Compound	Symmetry	Case	Theory	Remark	Surface formation energy [J m-2]
hexagonal TiCrGe(0001) slab	No. 189	-	PBEsol	-	2.34
cubic KNa2Sb(111) slab	No. 225	-	r2SCAN	may be polar	0.44
Zn2Ti3O8	P-4	(110) surface	r2SCAN	-	0.96
perovskite ErScO3(001) slab	-	-	r2SCAN	-	1.63
α-PbO2-type GeO2	Pbcn	(011) surface	r2SCAN	-	1.43
tetragonal LaNdAcMnPO3Te(001) slab	No. 129	-	r2SCAN	-	0.74
Fe4Be3Si	I4/mcm	(103) surface	PBEsol	-	2.83
tetragonal BaSb2Te4(101) slab	No. 122	-	r2SCAN	may be polar	0.21